Calculated properties

crystal	system	functional	remark	energy of the heaped or upright form less the flat-lying form [eV]
4-atom rhodium cluster adsorbed on the α-cristobalite SiO2(101) surface bearing 2.4 trimethylsiloxy and 2.4 OH groups per nm²	unreacted with the surface	DFT (PBEsol)	the same calculation in r2SCAN+rVV10 missed its lab check; may include a change of the surface itself; an atom lies within the surface; rests on an intact structure that is metastable against reacting with the surface; the flat form isn't level	-0.86
supported Mg_3 cluster on bare TiN(111), Ti-terminated	unreacted with the surface	RPBE	the same calculation in r2SCAN+rVV10 missed its lab check; the slab's magnetism may be an artefact; the heaped form may be barely stable, or a saddle	1.28
a 6-atom Cu cluster on Si(100)-(2×1), with one OH and one H on each dimer, and every OH on the same side of the row	unreacted with the surface	r2SCAN+rVV10	this method missed its lab check; an atom lies within the surface; rests on an intact structure that is metastable against reacting with the surface; the flat form isn't level	-0.13